barium titanium arsenide BaTiAs2 (P63/mmc), +2.4% equibiaxial strain in (0001) by HISS → calculated band gap Eg 0.00 eV
strontium copper oxide Sr2CuO4 (I4/mmm), 16 GPa by r2SCAN → unit cell dimension a 3.714 Å, cell length c 11.87 Å, D_calc 6.140 g/cm³, avg. NN distance rNN 2.007 Å, shortest center-to-vertex distance in the O coordination polyhedron 1.857 Å, largest O–ligand distance in the first coordination shell 1.878 Å; vs measured: Sr2CuO4 (I4/mmm) at ambient pressure: a = 3.795, c = 12.507 Å (oxygen content 4-δ)